Calculated properties

SnAsTe3 (space group P2_1/m) / r²SCAN / reflectance at 589 nm: 54.13 % / refractive index at 589 nm: 4.199 / extinction coefficient at 589 nm: 3.096 / refractive index at 193 nm: 0.896 / extinction coefficient at 193 nm: 1.947